According to transition-state theory on ωB97M-V//r2SCAN+rVV10, the reaction aniline → aniline* (which only swaps a proton with the surface) on amorphous HfO2 film surface with an areal OH density of 6.7/nm² (surface cell area 1.19 nm², p = 10 Pa) (remark: r2SCAN+rVV10 missed its lab check on sticking probabilities; one patch of a glass that a learned potential made; other bonds change too; the product can fall back, so it assumes a further step that takes 1 s; the saddle may be that of another motion; the step only swaps a proton, and leaves the molecule whole; with estimated vibrations) has a log10 of the net rate per site in s⁻¹, ignoring competing reactions (150 °C) of -0.9, a log10 of the net rate per site in s⁻¹, ignoring competing reactions (250 °C) of -0.2, a log10 of the net rate per site in s⁻¹, ignoring competing reactions (350 °C) of -2.4 and a log10 of the net rate per site in s⁻¹, ignoring competing reactions (450 °C) of -4.0.